Simulation summary

formula & space group & system & functional & average strain perpendicular to the loading direction [%] \\
\hline
ZrPtSe4 & P-3m1 & -1% uniaxial strain along [11-20] & PBE+D3(BJ) & 0.269 \\